Simulation summary

According to LC-ωPBE-D3(BJ)/SMD//B3LYP-D4, the aqueous cleavage of the Si-N bond of Si(NH2)F2-NHSiH3 (a cluster model of silicon nitride) by OH⁻ with N(CH3)4⁺ (3 further explicit waters, etchant at 1 mol/L, its parts already together, associative path) (remark: this method missed its lab check; in ωB97M-V/SMD it lies below a neighboring minimum, so is no barrier from that side) has a Gibbs energy of the third activated complex (breaking of the Si-N bond and transfer of H) minus that of the separated reactants at 25 °C of 5.1 kJ mol⁻¹.
According to LC-ωPBE-D3(BJ)/SMD//B3LYP-D4, the aqueous cleavage of the Si-N bond of SiF3-N(CH3)SiH3 (a cluster model of SiCN) by OH⁻ (3 further explicit waters, etchant at 1 mol/L, associative path) (remark: this method missed its lab check; in ωB97M-V/SMD it lies below a neighboring minimum, so is no barrier from that side) has a relative Gibbs energy of the third transition state (hydrogen transfer, 25 °C, separated reactants = 0) of -28.1 kJ mol⁻¹ and a ΔG(TS4) vs. separated reactants (Si–N cleavage, 25 °C) of -42.6 kJ mol⁻¹.
At the r²SCAN-D4/SMD//B3LYP-D4 level, B–N bond breaking in the BN model cluster B(NH2)2–NHB(NH2)2 by HF with H3O⁺ in water (1 M pre-complexed etchant, +3 explicit H2O, associative route) (remark: this method missed its lab check; in ωB97M-V/SMD it lies below a neighboring minimum, so is no barrier from that side) shows a relative Gibbs energy of the third transition state (hydrogen transfer, 25 °C, separated reactants = 0) of -66.1 kJ mol⁻¹ and a Gibbs free energy of the fourth transition state (H transfer) relative to the separated reactants at 25 °C of -67.9 kJ mol⁻¹.
According to r²SCAN-D4/SMD//B3LYP-D4, the aqueous cleavage of the Si-N bond of Si(OSi(OH)3)(OH)2-NHSiH3 (a cluster model of nitride with silica on it) by F⁻ with NH4⁺ (1 M pre-complexed etchant, +3 explicit H2O, associative route) (remark: this method missed its lab check; in ωB97M-V/SMD it lies below a neighboring minimum, so is no barrier from that side) has a relative Gibbs energy of the third transition state (hydrogen transfer, 25 °C, separated reactants = 0) of 6.7 kJ mol⁻¹ and a ΔG(TS4) vs. separated reactants (Si–N cleavage, 25 °C) of 14.5 kJ mol⁻¹.
At the LC-ωPBE-D3(BJ)/SMD//B3LYP-D4 level, the aqueous-phase reaction SiF3-Si(SiH3)(GeH3)2 + OH⁻ (Si–Si cleavage, SiGe cluster model) (1 M etchant, 3 more waters treated explicitly, associative channel) (remark: this method missed its lab check; in ωB97M-V/SMD it lies below a neighboring minimum, so is no barrier from that side) shows a relative Gibbs energy of the third transition state (hydrogen transfer, 25 °C, separated reactants = 0) of -11.7 kJ mol⁻¹.
According to ωB97M-V/C-PCM//B3LYP-D4, the aqueous cleavage of the Si-N bond of Si(NH2)2-NH in the ring Si(NH2)2NH(SiH2NH)3 (a cluster model of silicon nitride) by F⁻ (3 further explicit waters, etchant at 1 mol/L, associative path) (remark: this method missed its lab check) has a Gibbs free energy change from the isolated reactants to transition state 3 (silicon–nitrogen bond scission) at 25 °C of 84.2 kJ mol⁻¹ and a G_rel of the product complex (25 °C, reference: infinitely separated reactants) of 8.1 kJ mol⁻¹.
At the r²SCAN-D4/SMD//B3LYP-D4 level, the aqueous cleavage of the Ga-Sb bond of GaCl2(H2O)-SbH2 (a cluster model of GaSb) by HBr (3 further explicit waters, etchant at 1 mol/L, its parts already together, a path on which the metal first binds the new group) (remark: this method missed its lab check; in ωB97M-V/SMD it lies below a neighboring minimum, so is no barrier from that side; the vibrations don't confirm a saddle; includes the metal's uptake of water; the metal may hold too few waters) shows a Gibbs free energy change from the isolated reactants to transition state 3 (gallium–antimony bond scission) at 25 °C of 46.2 kJ mol⁻¹.
At the r²SCAN-D4/SMD//B3LYP-D4 level, the aqueous cleavage of the Si-N bond of Si(NHSiH3)2(OH)-NHSiH3 (a cluster model of silicon nitride) by HO2⁻ (keeping its O-O bond) (3 further explicit waters, etchant at 1 mol/L, associative path) (remark: this method missed its lab check; in ωB97M-V/SMD it lies below a neighboring minimum, so is no barrier from that side) shows a Gibbs free energy change from the isolated reactants to transition state 3 (silicon–nitrogen bond scission) at 25 °C of 22.6 kJ mol⁻¹.
According to ωB97M-V/SMD//B3LYP-D4, attack by H2O2, with retention of its O–O bond, that ruptures the Zr–O bond of a Zr(OH)2F-OZr(OH)3 cluster representing ZrO2 in aqueous medium (explicit solvation by 3 further H2O, 1 mol dm⁻³ etchant, mechanism in which the metal first coordinates the new ligand) (remark: this method missed its lab check; in ωB97M-V/SMD it lies below a neighboring minimum, so is no barrier from that side; includes the metal's uptake of water; the metal may hold too few waters; forms with a further bridge, which can be much lower, were left out) has a relative Gibbs energy of the third transition state (hydrogen transfer, 25 °C, separated reactants = 0) of -98.7 kJ mol⁻¹.
At the ωB97M-V/SMD//B3LYP-D4 level, the Si-N bond-breaking step in wet etching of SiCN (modeled by the SiF3-N(CH3)2 cluster) by liquid water (associative mechanism, in pure water, 3 extra water molecules treated explicitly) (remark: this method missed its lab check; in ωB97M-V/SMD it lies below a neighboring minimum, so is no barrier from that side) shows a Gibbs free energy change at 25 °C from the separated reactants to the third transition state (2 H transfers) of 24.3 kJ mol⁻¹.
According to r²SCAN-D4/SMD//B3LYP-D4, the aqueous cleavage of the Si-N bond of SiF3-NHSiH3 (a cluster model of silicon nitride) by water (1 further explicit water, in pure water, associative path) (remark: this method missed its lab check; no saddle was found, so a constrained structure stands in for it) has a Gibbs free energy change from the isolated reactants to transition state 3 (silicon–nitrogen bond scission) at 25 °C of -13.3 kJ mol⁻¹.
According to LC-ωPBE-D3(BJ)/SMD//B3LYP-D4, the wet-etch reaction in which liquid water breaks the Ge-Ge bond of germanium modeled as a Ge(OH)F2-GeH3 cluster (associative mechanism, in pure water, 3 extra water molecules treated explicitly) (remark: this method missed its lab check; in ωB97M-V/SMD it lies below a neighboring minimum, so is no barrier from that side) has a relative Gibbs energy of the third transition state (hydrogen transfer, 25 °C, separated reactants = 0) of 178.9 kJ mol⁻¹.